Q: What does r²SCAN+rVV10 give for Ba2 Sc1 Sn2 Zr1 [P-4m2, tetragonal]?
A: The modulus of rigidity (G) is 20 GPa and the elastic modulus is 50 GPa.

Q: What does r²SCAN+rVV10 give for In3 Se1 Te2 [I4/mmm, tetragonal]?
A: The modulus of rigidity (G) is 16 GPa and the elastic modulus is 44 GPa.

Q: What does r²SCAN give for As2 Ni1 Ta1 [Pnma, orthorhombic]?
A: The modulus of rigidity (G) is 66 GPa and the elastic modulus is 174 GPa.

Q: What does r²SCAN+U+rVV10 give for Co6 O7 [C2/m, monoclinic]?
A: The modulus of rigidity (G) is 47 GPa and the elastic modulus is 127 GPa.